formula, case, method, remark, potential energy gained by the system at time 0.7 fs [eV], potential energy gained by the system at time 5.9 fs [eV], potential energy gained by the system at time 11 fs [eV], potential energy gained by the system at time 16.5 fs [eV], potential energy gained by the system at time 18.7 fs [eV], potential energy gained by the system at time 32.6 fs [eV]
pristine copper (111) surface, "one impact of a neutral 25 eV Cl atom, perpendicular incidence, nominal impact point 0.1 Å from the topmost Cu, incidence axis 0.10 Å from Cu in the top layer and 1.36 Å from Cu 2.1 Å below that layer, Ts = 0 K, depth zero at the host's topmost atom and increasing into the bulk", r²SCAN molecular dynamics, "one trajectory, not a mean", -1.70, -2.66, -2.93, 9.10, 15.81, 5.04